DFT results

a-Ga2O3, Ga atom (bonded to 4 O at 1.77 to 1.95 Å), non-defective cell, melt-quench realization 7 by r²SCAN (remark: such values missed their lab check; a learned potential made the glass; the sign means little, as η is near 1) => ⁷¹Ga C_Q 23.4 MHz, EFG asymmetry parameter η 1